When the removal of one surface atom as SiCl2(g) on Si(111), with one H on each top Si atom, after adsorbing 1.7 HCl per nm² (1.15 nm² cell) is calculated with r²SCAN+rVV10 (remark: not checked against measurements; a rebuilt layer, which a real surface needn't reach; an upper bound), the energy of removal at the most favourable site found, using surface ligands where any are needed is 1.96 eV.
When the removal of one surface atom as MgBr2(g) on MgO(100) slab with 2.8 HBr per nm² adsorbed on its originally bare surface (1.41 nm² cell) is calculated with HSE06//r²SCAN+rVV10 (remark: not checked against measurements; a rebuilt layer, which a real surface needn't reach; an upper bound), the energy of removal at the most favourable site found, using surface ligands where any are needed is 1.89 eV.
We ran r²SCAN+rVV10 on the removal of one surface atom as NbO2(g) on Nb(110) surface carrying 6.5 adsorbed oxygen atoms per nm², with no termination before adsorption (0.92 nm² cell) (remark: not checked against measurements; an upper bound) and found that its energy of removal at the most favourable site found, using surface ligands where any are needed is 9.33 eV.
When the removal of one surface atom as NH3(g) on GaN(10-10) with 6.1 × 10¹⁴ HF cm⁻² adsorbed, terminated by one F on each top Ga and one H on each top N (0.99 nm² cell) is calculated with rev-vdW-DF2//r²SCAN+rVV10 (remark: not checked against measurements; a rebuilt layer, which a real surface needn't reach; an upper bound), the energy of removal at the most favourable site found, using surface ligands where any are needed is 1.35 eV.
When the removal of one surface atom as SiBr4(g) on initially pristine (10-10) surface of β-Si3N4 in which 3.0 nitrogen atoms per nm² have each been exchanged for 3 Br (1.32 nm² cell) is calculated with rev-vdW-DF2//r²SCAN+rVV10 (remark: not checked against measurements; a rebuilt layer, which a real surface needn't reach; an upper bound; this coverage is unstable against its neighbours, or a lower structure was missed), the energy of removal at the most favourable site found, using surface ligands where any are needed is 5.52 eV.
When the removal of one surface atom as CO2(g) on diamond(100)-(2×1), with one H on each dimer atom, after adsorbing 15.8 O per nm² (1.01 nm² cell) is calculated with rev-vdW-DF2//r²SCAN+rVV10 (remark: not checked against measurements; an upper bound), the energy of removal at the most favourable site found, using surface ligands where any are needed is 2.53 eV.
When the removal of one surface atom as RhCl(g) on Rh(100) surface carrying 20.9 adsorbed chlorine atoms per nm², with no termination before adsorption (1.15 nm² cell) is calculated with rev-vdW-DF2//r²SCAN+rVV10 (remark: not checked against measurements; a rebuilt layer, which a real surface needn't reach; an upper bound; r2SCAN+rVV10's magnetism here may be an artefact), the energy of removal at the most favourable site found, using surface ligands where any are needed is 5.01 eV.
When the removal of one surface atom as InF3(g) on F-covered InP(110) at a coverage of 20.4 F atoms/nm², starting from the clean surface (1.47 nm² cell) is calculated with rev-vdW-DF2//r²SCAN+rVV10 (remark: not checked against measurements; a rebuilt layer, which a real surface needn't reach; an upper bound), the energy of removal at the most favourable site found, using surface ligands where any are needed is 3.22 eV.
We ran r²SCAN+rVV10 on the removal of one surface atom as TiBr4(g) on initially bare tetragonal SrTiO3(001), TiO2-ended, after replacing 5.0 O per nm² by 2 Br each (1.21 nm² cell) (remark: not checked against measurements; a rebuilt layer, which a real surface needn't reach; an upper bound) and found that its energy of removal at the most favourable site found, using surface ligands where any are needed is 2.76 eV.
When the removal of one surface atom as IrO3(g) on initially bare Ir(111), after adsorbing 5.2 O per nm² (0.76 nm² cell) is calculated with rev-vdW-DF2//r²SCAN+rVV10 (remark: not checked against measurements; an upper bound), the energy of removal at the most favourable site found, using surface ligands where any are needed is 6.35 eV.
When the removal of one surface atom as SiBr(g) on 4H-SiC(000-1) (top C atoms each bonded to one H) after replacing 12.2 H/nm² with Br (0.98 nm² cell) is calculated with rev-vdW-DF2//r²SCAN+rVV10 (remark: not checked against measurements; a rebuilt layer, which a real surface needn't reach; an upper bound; on the hexagonally stacked one of this polytype's two terraces), the energy of removal at the most favourable site found, using surface ligands where any are needed is 4.63 eV.
We ran HSE06//r²SCAN+rVV10 on the removal of one surface atom as H2O(g) on initially bare hexagonal La2O3(0001), after adsorbing 11.6 HF per nm² (1.20 nm² cell) (remark: not checked against measurements; a rebuilt layer, which a real surface needn't reach; an upper bound) and found that its energy of removal at the most favourable site found, using surface ligands where any are needed is 0.80 eV.
We ran rev-vdW-DF2//r²SCAN+rVV10 on the removal of one surface atom as WF4(g) on W(100) surface carrying 30.0 adsorbed fluorine atoms per nm², with no termination before adsorption (0.80 nm² cell) (remark: not checked against measurements; a rebuilt layer, which a real surface needn't reach; an upper bound; r2SCAN+rVV10's magnetism here may be an artefact) and found that its energy of removal at the most favourable site found, using surface ligands where any are needed is 3.64 eV.
We ran r²SCAN+rVV10 on the removal of one surface atom as Ag(g) on Ag(111) surface carrying 27.8 adsorbed oxygen atoms per nm², with no termination before adsorption (0.86 nm² cell) (remark: not checked against measurements; a rebuilt layer, which a real surface needn't reach; an upper bound; the slab may be too thin) and found that its energy of removal at the most favourable site found, using surface ligands where any are needed is 3.37 eV.
We ran RPBE//r²SCAN+rVV10 on the removal of one surface atom as Mo(g) on bare Mo(211) (0.97 nm² cell) (remark: not checked against measurements; an upper bound; its electronic state is in doubt; r2SCAN+rVV10's magnetism here may be an artefact) and found that its energy of removal at the most favourable site found, using surface ligands where any are needed is 6.47 eV.
When the removal of one surface atom as RuBr4(g) on Ru(10-10) surface carrying 4.4 adsorbed bromine atoms per nm², with no termination before adsorption (0.92 nm² cell) is calculated with rev-vdW-DF2//r²SCAN+rVV10 (remark: not checked against measurements; an upper bound; r2SCAN+rVV10's magnetism here may be an artefact), the energy of removal at the most favourable site found, using surface ligands where any are needed is 11.00 eV.
We ran r²SCAN+rVV10 on the removal of one surface atom as H2O(g) on a-SiO2 with free OH groups (restructured, HF uptake of 5.5 molecules nm⁻²) (1.45 nm² cell) (remark: not checked against measurements; a rebuilt layer, which a real surface needn't reach; an upper bound; one patch of a glass that a learned potential made) and found that its energy of removal at the most favourable site found, using surface ligands where any are needed is 0.54 eV.
We ran rev-vdW-DF2//r²SCAN+rVV10 on the removal of one surface atom as Co(g) on Co(0001) surface carrying 14.3 adsorbed hydrogen atoms per nm², with no termination before adsorption (0.63 nm² cell) (remark: not checked against measurements; an upper bound; its electronic state is in doubt) and found that its energy of removal at the most favourable site found, using surface ligands where any are needed is 6.53 eV.
When the removal of one surface atom as AlBr(g) on Al(100) surface carrying 6.3 adsorbed bromine atoms per nm², with no termination before adsorption (1.27 nm² cell) is calculated with rev-vdW-DF2//r²SCAN+rVV10 (remark: not checked against measurements; a rebuilt layer, which a real surface needn't reach; an upper bound), the energy of removal at the most favourable site found, using surface ligands where any are needed is 2.00 eV.
We ran r²SCAN+rVV10 on the removal of one surface atom as WO2Br2(g) on initially clean monoclinic WO3(001) with 1.8 O per nm² each replaced by 2 Br (1.08 nm² cell) (remark: not checked against measurements; an upper bound) and found that its energy of removal at the most favourable site found, using surface ligands where any are needed is 3.70 eV.
We ran r²SCAN+rVV10 on the removal of one surface atom as NF3(g) on initially bare HfN(100), after adsorbing 19.6 F per nm² (0.81 nm² cell) (remark: not checked against measurements; a rebuilt layer, which a real surface needn't reach; an upper bound; the slab may be too thin) and found that its energy of removal at the most favourable site found, using surface ligands where any are needed is 17.47 eV.
When the removal of one surface atom as Ge(g) on Ge(110), with one H on each top Ge atom, after adsorbing 0.7 O per nm² (1.36 nm² cell) is calculated with RPBE//r²SCAN+rVV10 (remark: not checked against measurements; an upper bound), the energy of removal at the most favourable site found, using surface ligands where any are needed is 5.19 eV.
We ran HSE06//r²SCAN+rVV10 on the removal of one surface atom as GaCl3(g) on GaAs(110) slab with 2.2 HCl per nm² adsorbed on its originally bare surface (1.35 nm² cell) (remark: not checked against measurements; an upper bound) and found that its energy of removal at the most favourable site found, using surface ligands where any are needed is 2.70 eV.
We ran RPBE//r²SCAN+rVV10 on the removal of one surface atom as CoBr3(g) on initially bare CoSi2(111), ending in a Si-Co-Si trilayer, after adsorbing 8.2 Br per nm² (1.10 nm² cell) (remark: not checked against measurements; an upper bound) and found that its energy of removal at the most favourable site found, using surface ligands where any are needed is 4.18 eV.
When the removal of one surface atom as H2O(g) on α-Al2O3(1-102) (initially bare) at a coverage of 4.1 HBr/nm² (1.22 nm² cell) is calculated with HSE06//r²SCAN+rVV10 (remark: not checked against measurements; an upper bound), the energy of removal at the most favourable site found, using surface ligands where any are needed is 2.95 eV.
We ran rev-vdW-DF2//r²SCAN+rVV10 on the removal of one surface atom as H2O(g) on initially bare rutile SnO2(110), after adsorbing 2.3 HBr per nm² (1.29 nm² cell) (remark: not checked against measurements; an upper bound; sensitive to the slab's thickness) and found that its energy of removal at the most favourable site found, using surface ligands where any are needed is 3.34 eV.
We ran r²SCAN+rVV10 on the removal of one surface atom as AuF(g) on Au(100) surface carrying 5.9 adsorbed fluorine atoms per nm², with no termination before adsorption (1.34 nm² cell) (remark: not checked against measurements; an upper bound) and found that its energy of removal at the most favourable site found, using surface ligands where any are needed is 3.84 eV.
We ran RPBE//r²SCAN+rVV10 on the removal of one surface atom as GeO(g) on initially bare Si0.5Ge0.5(100), with buckled dimers (p(2×2)), after adsorbing 13.1 O per nm² (1.23 nm² cell) (remark: not checked against measurements; a rebuilt layer, which a real surface needn't reach; an upper bound; one random arrangement of the alloy) and found that its energy of removal at the most favourable site found, using surface ligands where any are needed is 4.06 eV.